| Compound | System | Theory | Remark | Result |
|---|---|---|---|---|
| surface reaction CH3C(C)CHC(CH)CH3* + O* ⟶ CH3C(CH)CHC(C)CH2* + OH* on the Ru(10-15) slab | - | r2SCAN+rVV10//rev-vdW-DF2 | not checked against measurements | reaction energy (each species adsorbed separately) 0.12 eV |
| reaction AlH2(Me-amd)* → AlH(Me-amd)* + H* on Rh(111) | Me-amd: N,N'-dimethylacetamidinate | rev-vdW-DF2 | this method puts whole depositions too far uphill; a bond is so stretched that an adsorbate may be little more than its pieces | reaction energy (each species adsorbed separately) -0.14 eV |
| methylated a-SiO2 slab modeling SiOCH, bearing 2.8 Si-CH3 groups and 1.4 OH groups per nm² | reaction O-H* + AlCl3 → O-AlCl2* + HCl, 1.45 nm² cell | HSE06-D3(BJ)//r2SCAN+rVV10 | not checked against measurements; one patch of a glass that a learned potential made; the slab may have a lower form | reaction energy (from the separated reactants to the adsorbed products) -0.86 eV; reaction energy (from the separated reactants to the separated products) -0.33 eV; desorption energy of the gaseous product 0.53 eV |
| clean Mo(110) | reaction [CH3S]* + MoO2Cl2 → Cl* + [CH3S]MoO2Cl at a full inhibitor layer of methanethiol (bound by MeSH → CH3S* + ½ H2; 7.8 per nm²), 1.54 nm² cell | r2SCAN+rVV10 | not checked against measurements | reaction energy (from the separated reactants to the adsorbed products) -0.72 eV; reaction energy (from the separated reactants to the separated products) 0.35 eV |
| Al(N(CH3)2)2Cl* → Al(N(CH3)2)2* + Cl* on the Al/Ir-terminated IrAl(110) surface | - | RPBE//rev-vdW-DF2 | this method puts whole depositions too far uphill | reaction energy (each species adsorbed separately) 0.26 eV |
| cyclo[C(CH2CH3)(SiCl3)CHCHCHCH]* to cyclo[C(CH2CH3)(SiCl2)CHCHCHCH]* + Cl* over Ru/Si-terminated CsCl-type RuSi(110) | - | optB88-vdW//rev-vdW-DF2 | not checked against measurements | reaction energy (each species adsorbed separately) -0.99 eV |
| surface reaction NH2* + O* ⟶ NH* + OH* on the Co(0001) slab | - | r2SCAN+rVV10//rev-vdW-DF2 | not checked against measurements | reaction energy (each species adsorbed separately) -0.19 eV |
| the reaction CHCHCH* → C2H2* + CH* on Si-terminated NiSi2(111) | - | r2SCAN+rVV10//rev-vdW-DF2 | not checked against measurements | reaction energy (each species adsorbed separately) 1.31 eV |
| bare Al(111) | reaction RuO4 → RuO3* + O* (dissociative adsorption), 1.10 nm² cell | rev-vdW-DF2//r2SCAN+rVV10 | not checked against measurements; other bonds change too | reaction energy (from the separated reactants to the product) -10.23 eV |
| clean W(110) | reaction Mo(PhEt)2 → C16H19Mo* + H* (by C-H scission; Mo(PhEt)2 = bis(ethylbenzene)molybdenum), 1.13 nm² cell | r2SCAN+rVV10 | not checked against measurements; a structure isn't fully relaxed | reaction energy (from the separated reactants to the adsorbed products) -4.89 eV |
| CH3CH(ads) → CH3C(ads) + H(ads) on Si-terminated IrSi(011) (axes b < a < c) | - | r2SCAN+rVV10//rev-vdW-DF2 | not checked against measurements | reaction energy (each species adsorbed separately) 0.62 eV |
| amorphous Al2O3 with 7.2 OH per nm² | reaction [C2F3O2]* + Mo(CO)6 → [C2F3O2]Mo(CO)5* + CO at a full inhibitor layer of CF3COOH (bound by CF3COOH + OH* → C2O2F3* + H2O; 3.6 per nm²), 1.11 nm² cell | HSE06-D3(BJ)//r2SCAN+rVV10 | not checked against measurements; one patch of a glass that a learned potential made; the slab has a lower form | reaction energy (from the separated reactants to the adsorbed products) 0.71 eV |
| amorphous Ta2O5 surface with an OH density of 4.7 nm⁻² | reaction MoOF4 → MoOF3* + F*, 1.27 nm² cell | optB88-vdW//r2SCAN+rVV10 | not checked against measurements; one patch of a glass that a learned potential made; the slab has a lower form | reaction energy (from the separated reactants to the adsorbed products) -1.19 eV |
| TiN(111), with a full layer of O in the places of the next N, and H on one O in three, carrying the product of O-H* + RuO4 → O* and (RuO4·H)* | reaction RuO3(OH)* + H2 → RuHO3* + H2O, 0.93 nm² cell | RPBE//r2SCAN+rVV10 | not checked against measurements; the reference surface relaxed to a lower form | reaction energy (from the separated reactants to the adsorbed products) -0.67 eV; reaction energy (from the separated reactants to the separated products) 0.06 eV; desorption energy of the gaseous product 0.73 eV |
| amorphous InGaZnO4 surface with an OH density of 6.9 nm⁻² | reaction O-H* + O-ZnEt* → (O)2Zn* + C2H6 (later ligand exchange; following O-H* + ZnEt2 → O-ZnEt* + C2H6; the grafted Zn is bonded to two O of the surface), 1.16 nm² cell | r2SCAN+rVV10 | not checked against measurements; may be largely strain; one patch of a glass that a learned potential made | reaction energy (to the separated products) 1.23 eV; reaction energy (to the adsorbed products, before desorption) 0.81 eV; desorption energy of the gaseous product 0.42 eV |
| reaction TiCl4* + Si* → TiCl3* + SiCl* on Si-terminated TiSi(210) (axes b < c < a) | - | rev-vdW-DF2 | this method puts whole depositions too far uphill | reaction energy (each species adsorbed separately) 0.11 eV |
| dissociation of adsorbed NH2NH to adsorbed NH2 and NH on N-terminated ε-TaN(10-11) | - | optB88-vdW//rev-vdW-DF2 | not checked against measurements | reaction energy (each species adsorbed separately) -3.05 eV |
| the reaction SiBr2Cl2* → SiBr2Cl* + Cl* on Si-terminated TaSi2(10-12) | - | optB88-vdW//rev-vdW-DF2 | not checked against measurements | reaction energy (each species adsorbed separately) -1.08 eV |
| reaction SiClI3(a) → SiClI2(a) + I(a) on δ-Ni2Si(100), Ni termination, b < a < c axis convention | - | RPBE//rev-vdW-DF2 | not checked against measurements; a bond is so stretched that an adsorbate may be little more than its pieces | reaction energy (each species adsorbed separately) -1.89 eV |
| clean C54-TiSi2(001) surface | reaction Ru(tmm)(CO)3 → Ru(tmm)(CO)2* + CO* (Ru(tmm)(CO)3 = tricarbonyl(trimethylenemethane)ruthenium) at a full inhibitor layer of pyridine (bound by pyridine → C5H4N* + H*; 3.8 per nm²), 1.57 nm² cell | optB88-vdW//r2SCAN+rVV10 | not checked against measurements; the slab has a lower form | reaction energy (from the separated reactants to the adsorbed products) -0.48 eV |
| amorphous Si3N4 with 4.3 NH2 and 4.3 NH per 100 Å² of surface | reaction Ru(tmm)(CO)3 → Ru(tmm)(CO)2* + CO (Ru(tmm)(CO)3 = tricarbonyl(trimethylenemethane)ruthenium) at a full inhibitor layer of butylamine (bound by BuNH2 → C4H11N*; 1.7 per nm²), 1.16 nm² cell | ωB97M-V//r2SCAN+rVV10 | not checked against measurements; its edge-sharing tetrahedra may be unusually reactive; one patch of a glass that a learned potential made; the reference layer relaxed to a lower form; the slab has a lower form | reaction energy (from the separated reactants to the adsorbed products) -0.05 eV; reaction energy (from the separated reactants to the separated products) 0.10 eV |
| decomposition of surface-bound CH3N(CH3)CH2CNCH3 to surface-bound CH3NCCH2 and N(CH3)2 on silicon-terminated CoSi2(111) | - | RPBE//rev-vdW-DF2 | not checked against measurements | reaction energy (each species adsorbed separately) -0.55 eV |
| reaction ScBr* → Sc* + Br* on Al/Sc-terminated Al3Sc(111) precovered with 12.1 N per nm² | 1.16 nm² cell | r2SCAN+rVV10//rev-vdW-DF2 | this method puts whole depositions too far uphill; the surface itself rearranges; the layer rearranges into a higher form than its reference, and a lower one may exist; the layer rearranges into a lower form than its reference; an adsorbed state may be short-lived; the layer has a lower arrangement that the search missed; may include a further rebuilding of the surface | reaction energy (each species adsorbed separately) 0.30 eV |
| Hf(NH)I* dissociation to Hf(NH)* + I* on the HfN(100) surface exposing both Hf and N | - | RPBE//rev-vdW-DF2 | this method puts whole depositions too far uphill; the program warned about an electronic state | reaction energy (each species adsorbed separately) 0.64 eV |